DFT results

1. TlHgF3 [#221]: SevenNet-l3i5 (machine-learned potential) lowest optical phonon at the zone centre (negative if imaginary) -85.43 cm⁻¹
2. LaSc2ZnN [#123]: MACE-MPA-0 (machine-learned potential) lowest optical phonon at the zone centre (negative if imaginary) 50.26 cm⁻¹
3. UFe2P2 [#129], +0.5% biaxial strain in the (001) plane: MACE-MPA-0 (machine-learned potential) lowest optical phonon at the zone centre (negative if imaginary) 60.40 cm⁻¹
4. Zr4CuIn3 [#123]: PBEsol lowest optical phonon at the zone centre (negative if imaginary) 54.02 cm⁻¹
5. InCuO [#166]: MACE-MPA-0 (machine-learned potential) (remark: doubtful: it relaxed to a cell whose proportions differ from the given one's by over 8%) lowest optical phonon at the zone centre (negative if imaginary) -66.96 cm⁻¹
6. NbCrPt6 [#187]: PBEsol lowest optical phonon at the zone centre (negative if imaginary) 63.14 cm⁻¹
7. SrAg2SnSe4 [#121]: PBEsol lowest optical phonon at the zone centre (negative if imaginary) -35.09 cm⁻¹
8. Cd4HgSTe4 [#8]: PET-OMAD-S (machine-learned potential) lowest optical phonon at the zone centre (negative if imaginary) 23.55 cm⁻¹
9. C8H28F10N4O2Ti2 [#14], at 2.5 GPa: PBEsol (remark: not the ground state) lowest optical phonon at the zone centre (negative if imaginary) 44.54 cm⁻¹
10. Mo3PtS4Te4 [R3m]: MACE-MPA-0 (machine-learned potential) lowest optical phonon at the zone centre (negative if imaginary) 58.31 cm⁻¹
11. MgZrS2 [#194]: SOGGA11 lowest optical phonon at the zone centre (negative if imaginary) 79.25 cm⁻¹
12. Mn3Si [#223]: HSE06 (remark: doubtful) lowest optical phonon at the zone centre (negative if imaginary) 59.00 cm⁻¹